Calculated properties

r²SCAN+rVV10 run on OH-terminated amorphous Al₂O₃ (7.2 OH nm⁻²), reaction MoF6 → MoF5* + F* at a full inhibitor layer of butylphosphonic acid (bound by BuPO3H2 + OH* → PC4H10O3* + H2O; 5.4 per nm²), 1.11 nm² cell (remark: not checked against measurements; from a constrained structure, not a true saddle; one patch of a glass that a learned potential made; the reference layer relaxed to a lower form; the slab has a lower form) finished: ΔE_TS = E_TS(with inhibitor) − E_TS(without inhibitor), best site on each surface = 6.00 eV